crystal; symmetry; system; method; remark; result
rhombohedral Ca3 Pd2; #148; V_Ca^{0} (4-fold site), periodic cell with 30 atoms; BEEF-vdW; -; DOS near E_F (about ±0.4 eV) 0.446 states/eV per atom
triclinic Ge2 Ni2 Pd1; #1; Au_Pd (12-fold site), 1-in-6 replacement; WC; -; DOS near E_F (about ±0.4 eV) 0.444 states/eV per atom
rhombohedral S9 Ta1 Te1 W4; #160; F_i^{0}, periodic cell with 45 atoms; rev-vdW-DF2; doubtful: the cells may differ in a second way, such as a distortion that only some of them made, so their differences needn't come from the stated change; DOS near E_F (about ±0.4 eV) 0.197 states/eV per atom
monoclinic Co6 Hf2 Si6 Zr1; #12; Co_Si^{0} (site 1 of 3), periodic cell with 30 atoms; r²SCAN+rVV10; -; DOS near E_F (about ±0.4 eV) 0.518 states/eV per atom
L12 TiAl3; Pm-3m; Bi substituting for Ti, 1 in 8; WC; -; DOS near E_F (about ±0.4 eV) 0.582 states/eV per atom
orthorhombic C5 Ge2 Si7; #44; -; r²SCAN+SOC; -; DOS near E_F (about ±0.4 eV) 0.104 states/eV per atom
hexagonal Mo3 Se8 V1; #187; v_Mo^{0} (site 1 of 2), periodic cell with 36 atoms; r²SCAN+rVV10; -; "DOS near E_F (about ±0.4 eV) 0.322 states/eV per atom; spin polarization near the Fermi level -1.58 %; largest atomic spin magnetic moment 1.096 μ_B"
monoclinic Ag1 Hf2 N1 Zr1; #10; P_N, 1-in-6 replacement; GGA-PBEsol; -; DOS near E_F (about ±0.4 eV) 0.632 states/eV per atom
Sc3Rh2In3; P-62m; Sn substituting for In, 1 in 9; rev-vdW-DF2; -; DOS near E_F (about ±0.4 eV) 0.622 states/eV per atom
Zr2S3; C2/m; -; r²SCAN+D3(BJ)-ATM; -; DOS near E_F (about ±0.4 eV) 0.408 states/eV per atom
tetragonal Nb1 Pd1 Ti1 Zn1; #99; Zn_Nb^{0}, periodic cell with 32 atoms; r²SCAN; -; DOS near E_F (about ±0.4 eV) 0.706 states/eV per atom
TaNbN; P-3m1; neutral N vacancy (next to 6 Ta), 24-atom cell; HSE; -; DOS near E_F (about ±0.4 eV) 0.420 states/eV per atom